At the PW91 level, SeS3 (space group Im-3m) (remark: doubtful: it includes the strain energy of another functional's geometry) shows a ΔH_mix from the Pm-3m end members S and Se of 9.765 meV per atom.